Simulation summary

Crystal & Space group & System & Functional & Remark & Energy relative to the unstrained cell [meV/atom] & Mean in-plane stress, positive in tension [GPa] \\
\hline
Ba2HfBiO6 & P-1 & -2.4% biaxial strain in the (010) plane, other dimensions held & MACE-MPA-0 (machine-learned potential) & doubtful & 17.97 & -7.969 \\